amorphous SiO2 with 4.1 Si-CH3 per nm², surface Si atom (bonded to 2 O and C, and to O of the adsorbate; 0.4 Å below the adsorbate-free surface's top heavy atom) beside reacted Hf(OiPr)4 (split into C9H21HfO3 (on O) and C3H7O (on Si)), coverage 0.34 per nm² / r²SCAN+rVV10 (remark: one small patch, and a learned potential made the glass; other products may be lower) / smallest bonded Si–O distance 1.62 Å / maximum Si–O bond length 1.63 Å / d_Si-C 1.84 Å / Si(surface)-O(adsorbate) bond distance 1.67 Å